Simulation summary

CaCo4P2 (space group P42/mnm), Y substituting for Ca, 1 in 4 | LDA | electronic density of states near the Fermi level (within about 0.4 eV) 1.012 states/eV per atom
Sc2Zr2O7 (space group No. 12), (010) slab, 13.3 Å slab | HLE17 | EA 4.33 eV
Sn3SeTe2 (space group P-3m1), (11-20) surface, 6.5 Å film | WC (remark: doubtful: it includes the strain energy of another functional's geometry) | surface energy σ 0.58 J/m^2
ordered In0.2Al0.6Ga0.2P0.6As0.4 (space group No. 8) | HSE06 | formation energy -0.56 eV/atom
ordered Mg0.4Zn0.6O (space group No. 44) | r2SCAN | formation energy -2.16 eV/atom
Na2CdSiSeS3 (space group No. 8) | HSE06 | E_mix (ref. Na2CdSiSe4 and Na2CdSiS4, both I-42m) 1.892 meV atom⁻¹
Hf6PdAs2 (space group No. 157), Zr_Hf (4-fold site), 1 in every 18 substituted | rev-vdW-DF2 (remark: doubtful: it includes the strain energy of another functional's geometry) | substitutional energy 0.01 eV
CsIBr2 (space group No. 166), (11-20) slab, 9.6 Å slab | r2SCAN | ionization potential (IP) 6.04 eV